First-principles data

fcc Al (100) on an orthorhombic ZrPtGe (001) substrate was studied in r²SCAN+rVV10, where its ideal work of separation (W_sep) equals 3.71 J m-2, its shortest interatomic distance across the interface equals 2.36 angstrom and its work function of Al minus that of ZrPtGe equals -0.460 eV.
cubic KCl (110) on a rhombohedral RbHoSe2 (10-14) substrate was studied in r²SCAN+rVV10, where its ideal work of separation (W_sep) equals 0.327 J m-2, its shortest interatomic distance across the interface equals 2.85 angstrom and its interface dipole Δ equals -0.630 eV.